Computed values

amorphous InGaZnO4 of low density (4.75 g/cm³), mean spectrum of 8 random O atoms, defect-free, quenched sample 8, 1 eV broadening, energy scale calibrated to ZnO's measured peak by r²SCAN with half a core hole (remark: not checked against measurements; a learned potential made the glass) -> O K-edge XANES peak cross-section (only peak) 1.06 Mb